Calculated properties

crystal & space group & system & functional & result \\
\hline
InGa₅Te₄S₂ & Cm & freestanding sheet, 2 layers & rVV10 & hole mass (harmonic mean over directions) 1.307 m_e \\
MgAu2AgAl2 & P-3m1 & (10-10) surface, 15.5 Å film & N12 & work function 4.37 eV \\
AlB₂P₂As & I4̄m2 & (100) surface plane, 3.4 Å film & PBEsol+D3(BJ) & calculated smallest direct gap 1.421 eV \\
europium(II) chloride & Pnma & (010) surface plane, 8.8 Å film & HSE06 & largest spin moment on one atom 6.931 μB \\